Calculated properties

Calculations on ordered SrCaMg0.5Cd0.5P2 in Cm (+2% strain applied along the [100] axis) with MACE-MPA-0+D3(BJ) (machine-learned potential) yield an atomic volume of 24 Å³ per atom.
Calculations on Ta7Ni in I4/mmm (under 1.5 GPa) with PBEsol yield a density of states within about 0.2 eV of the Fermi energy of 0.729 states/eV per atom.
Calculations on Al2TeO6 in P-31m (+1.5% equibiaxial strain in (11-20)) with HLE16 (remark: doubtful) yield a hole effective mass (harmonic mean over directions) of 1.050 m_0.
Calculations on Co2Ag2Rh3 in Cm (on the lattice of Co2Ag2Cu3) with HSEsol yield a density of states within about 0.2 eV of the Fermi energy of 0.413 states/eV per atom, a spin polarization around the Fermi energy of -38.74 % and a largest local spin magnetic moment μ_spin of 2.299 μ_B.
With evGW0@r2SCAN, we obtain for ScBiO4 in Cmmm (+0.5% equibiaxial strain in (010)) a calculated E_g^dir of 1.971 eV and a median of the energy distribution of optical transitions of 8.257 eV.
Calculations on C4Br2F6Te in C2/c with rVV10 (remark: doubtful) yield a hole effective mass (harmonic mean over directions) of 2.305 m_0.
With PET-OMat-S (machine-learned potential), we obtain for Mn2Co4AlSi in R-3m a Voigt–Reuss–Hill shear modulus of 106.3 GPa, a Hill-averaged Young's modulus of 269.6 GPa, a single-crystal elastic constant C11 of 360.8 GPa, a single-crystal elastic constant C12 of 123.1 GPa, a single-crystal elastic constant C13 of 96.79 GPa and a single-crystal elastic constant C33 of 393.1 GPa.
With MS2, we obtain for ordered Ga0.5Al0.5P0.5As0.5 in Pmm2 (-2% equibiaxial strain in (001)) a calculated E_g^dir of 1.836 eV.
With revTPSS, we obtain for TiRhPdGa in F-43m a density of states within about 0.2 eV of the Fermi energy of 0.857 states/eV per atom and a mean magnitude of the group velocity on the Fermi surface of 2.733 10⁵ m/s.
Calculations on K4CuAgSbBi in Cm with EV93 yield a calculated bandgap of 1.3 eV.
With LAK, we obtain for SnZrTi2O8 in P422 a ΔE_f of -3.0 eV atom⁻¹.
Calculations on C5H10N2O6 in P2_1 with CHGNet 0.3.0+D3(BJ) (machine-learned potential) (remark: doubtful: it relaxed to a cell whose proportions differ from the given one's by over 8%; without LO-TO splitting) yield a highest Γ-point phonon frequency of 3480 cm⁻¹.
Calculations on Cu2ZnPbTe4 in Aem2 with r²SCAN yield a ρ of 6.377 g/cm³, a mean NN distance of 2.625 Å, an a-axis length of 8.870 Å, a unit-cell edge length b of 8.639 Å, a c-axis length of 12.37 Å and an avg. NN distance at the Pb site (4 neighbors) of 2.988 Å.
Calculations on Cu3Mo13 in Amm2 with EAM (force field) yield a minimum optical phonon frequency ω_min at the Γ point (imaginary modes negative) of 117.8 cm⁻¹.
With HSE06, we obtain for YB6 in Pm-3m (uniaxial [111] strain of +3%, laterally clamped) a calculated bandgap of 0.0 eV.
With MACE-MPA-0 (machine-learned potential), we obtain for Hf5CrMn6 in Immm a minimum optical phonon frequency ω_min at the Γ point (imaginary modes negative) of 76.56 cm⁻¹.
With HSE06+D3(BJ), we obtain for C10H22MgN4O16P4 in P-1 (remark: doubtful) an electron effective mass m* of 6.25 m_0.
With r²SCAN, we obtain for FePtNi14 in Amm2 an a-axis length of 8.152 Å, a unit-cell edge length b of 5.003 Å, a c-axis length of 8.652 Å, a ρ of 10.10 g/cm³ and a mean NN distance of 2.466 Å.
Calculations on PbZn4Te5 in I-4m2 with PBEsol yield a hole effective mass (harmonic mean over directions) of 0.262 m_0.
With EAM (force field), we obtain for Ni4Pt4Cu in I4/mmm (-3% equibiaxial strain in (110)) an atomic volume of 12 Å³ per atom.
Calculations on Ti7NbS8 in P-6m2 with PET-MAD-S 1.6 (machine-learned potential) yield a Voigt–Reuss–Hill shear modulus of 80.58 GPa, a Hill-averaged Young's modulus of 198.6 GPa, a single-crystal elastic constant C11 of 198.1 GPa, a single-crystal elastic constant C12 of 68.46 GPa, a single-crystal elastic constant C13 of 84.47 GPa and a single-crystal elastic constant C33 of 251.8 GPa.
With SevenNet-l3i5 (machine-learned potential), we obtain for Rb2CaCl2Br2 in I4/mmm a bulk elastic modulus of 17 GPa.
With rVV10, we obtain for C6Cl6 in P2_1/c an atomic volume of 18 Å³ per atom.
With PET-MAD-S 1.6 (machine-learned potential), we obtain for Mo2VSi2 in P4/mbm (+2.4% equibiaxial strain in (001)) an atomic volume of 14 Å³ per atom.